Simulation summary

C₂F₆Hg₂O₆S₂ in P-1, #2, under an applied pressure of 3 GPa by DFT (LDA) (remark: doubtful) => mean electron effective mass 3.79 electron masses
YLuAl2O6 in P4/mmm by DFT (PBEsol) => mean electron effective mass 0.44 electron masses
ordered In₀.₄Ga₀.₆P₀.₈Sb₀.₂ in Cm, #8, -2.4% uniaxial deformation along [010] by GAM => mean electron effective mass 0.10 electron masses
SrCa₂Sc₄O₉ in R32, #155 by DFT (PBEsol) => mean electron effective mass 1.37 electron masses
SrTlO6Br in P312 by MN15-L => mean electron effective mass 0.40 electron masses
Mg2HgZnSeTe3 in P1 by DFT (r2SCAN) => mean electron effective mass 0.13 electron masses
Rb2InGaAs2O in Cm, at 1 GPa by r²SCAN-L (remark: doubtful) => mean electron effective mass 0.18 electron masses
C13H10N4S5 in C2 by r²SCAN+D3(BJ) => mean electron effective mass 1.50 electron masses
SnCl₂F in I4/mmm, #139, under an applied pressure of 6 GPa by hybrid DFT (HSE06) => mean electron effective mass 0.26 electron masses
ZnGa2SSe3 in P1 by DFT (r2SCAN) => mean electron effective mass 0.18 electron masses
Cs₂TiCl₄IBr in I4mm, #107 by DFT (PBEsol) (remark: doubtful) => mean electron effective mass 2.24 electron masses
Ba4SnBr10 in I4/m by GAM => mean electron effective mass 1.54 electron masses
15R-SiC in R3m, #160, ε = +1.6% along [1-100], all other strain components zero by DFT (PBEsol) => mean electron effective mass 0.34 electron masses [experiment: unstrained SiC (15R, R3m): electron mass 1 m_e]
SiSn in P3m1, -1.5% biaxial strain in the (0001) plane by DFT (r2SCAN) => mean electron effective mass 0.27 electron masses
LiCuPb₂Cl₆ in R3, #146 by DFT (LDA) (remark: doubtful: it relaxed to a cell whose proportions differ from the given one's by over 8%) => mean electron effective mass 0.58 electron masses
In₄Al₂PAs₅ in P3m1, #156 by DFT (PBEsol) => mean electron effective mass 0.03 electron masses
C20H16Br2 in P-1 by rVV10 (remark: doubtful) => mean electron effective mass 1.55 electron masses
ordered Mg₀.₂₅Cd₀.₂₅Hg₀.₅Te in I-42m, #121 by MGGAC => mean electron effective mass 0.14 electron masses
ordered Ga₀.₅Al₀.₅N in Cm, #8, ε_biax = -0.75% in the (100) plane by AM05 => mean electron effective mass 0.25 electron masses
In3GaP4 in Amm2, +2.25% biaxial strain in the (001) plane, other dimensions held by DFT (PBEsol) => mean electron effective mass 0.04 electron masses
N in P-1, #2 by GAM => mean electron effective mass 1.36 electron masses
COS in R3m, #160 by rVV10 => mean electron effective mass 1.43 electron masses
C₄H₆O₂ in Fdd2, #43, under an applied pressure of 8 GPa by DFT (r2SCAN) => mean electron effective mass 1.40 electron masses
Cs4TaSb3N8 in P-4 by OFR2 (remark: doubtful) => mean electron effective mass 0.80 electron masses
Au₃PSSe₃ in Cm, #8 by hybrid DFT (HSE06) (remark: doubtful: it relaxed to a cell whose proportions differ from the given one's by over 8%) => mean electron effective mass 0.30 electron masses
Pb4CdTe5 in C2/m by DFT (LDA) (remark: doubtful: the gap is so narrow that the bands may be inverted) => mean electron effective mass 0.13 electron masses
CF₅NS₂ in P-1, #2 by r²SCAN+D3(BJ) => mean electron effective mass 3.38 electron masses
GdSb₂O₄Cl in P4/mmm, #123 by DFT (PBEsol) => mean electron effective mass 0.26 electron masses
tetragonal KNbO₃ by DFT (PBEsol) => mean electron effective mass 0.39 electron masses
Mg₇S₅Se₂ in R-3m, #166 by mBJ => mean electron effective mass 0.37 electron masses
In₂AlN₃ in P3m1, #156, +0.5% uniaxial deformation along [0001] by DFT (r2SCAN) => mean electron effective mass 0.11 electron masses
CsNa₂TaSe₃O in Cm, #8, under an applied pressure of 3 GPa by mTASK (remark: doubtful) => mean electron effective mass 2.22 electron masses